Computed values

Compound; Symmetry; Case; Functional; Result
orthorhombic MnAlF₅; Cmcm; point defect Ga_Al, 1 in 6; r²SCAN; "lattice constant a 3.612 Å; lattice constant b 9.907 Å; lattice constant c 9.526 Å; mean distance from the doped site to its 6 nearest neighbours 1.874 Å; change in volume per atom 1.191 %"
triclinic In₆NP₂As₃; P1; point defect Se_As (site 1 of 3), 1 in 12; r²SCAN; "lattice constant a 4.144 Å; lattice constant b 7.189 Å; lattice constant c 10.96 Å; mean distance from the doped site to its 4 nearest neighbours 2.707 Å; change in volume per atom 0.362 %"